Task: estimate the one-shot HSE06 on r2SCAN+rVV10 orbitals and geometries result for a free-standing (110) film of 6 cation layers cut from tetragonal (P42/nmc) Hf0.5Zr0.5O2 (indexed on a 3.6 × 3.6 × 5.2 Å cell, Hf and Zr in alternate planes, at -1.5% biaxial strain, bare) (remark: not checked against measurements; it may have no barrier to the lower form; only metastable; the k-mesh can miss a band edge).
Answer: electron affinity (from the bulk band edge, mean of both faces) 3.02 eV